Computed values

We ran PBEsol on r2SCAN geometries on an Ir atom occupying a Sc lattice site in ScAl3 (Pm-3m, no. 221) (chemical-potential range limited by precipitation of the pure elements or by vacancies forming spontaneously, without other compounds as competing phases) (remark: not checked against measurements) and found that its solution energy of Ir under Al-rich conditions, relative to bulk Ir is -0.40 eV and its solution energy of Ir under Sc-rich conditions, relative to bulk Ir is 1.49 eV.
We ran a mean-field microkinetic model on optB88-vdW//rev-vdW-DF2 (worse than guessing on published processes) on thermal atomic layer deposition of Ru on Ru(0001) using CpRu(CO)2Et and NH3 (doses: 10 Pa for 2 s then 100 Pa for 10 s, with 5 s purges) (remark: this model missed its lab check; the model has no sink for the precursor's carbon, so any that stays limits growth; no growth of Ru, with solid C favoured; that may be false, as this functional puts deposition too far uphill) and found that its net growth per cycle (GPC) of Ru at 100 °C is 0.00 atoms/nm², its net growth per cycle (GPC) of Ru at 200 °C is 0.00 atoms/nm² and its net growth per cycle (GPC) of Ru at 300 °C is 0.00 atoms/nm².
We ran rev-vdW-DF2 on CH3C(CH2)NH(ads) on NiSi(111) with Ni/Si termination and found that its net Bader charge of the adsorbate is -1.82 e, its Δφ on adsorption at 1.16 nm² per adsorbate is -0.53 eV and its top harmonic vibrational frequency of the adsorbed species is 3428 cm-1.
We ran detailed balance with unit sticking on r2SCAN+rVV10//rev-vdW-DF2 on CH3I on the Si-terminated (111) surface of CoSi2 (remark: the same calculation in rev-vdW-DF2 missed its lab check on binding energies) and found that its log10 of the desorption rate constant in s⁻¹ at 200 °C is 8.7, its log10 of the desorption rate constant in s⁻¹ at 300 °C is 9.8 and its log10 of the desorption rate constant in s⁻¹ at 400 °C is 10.5.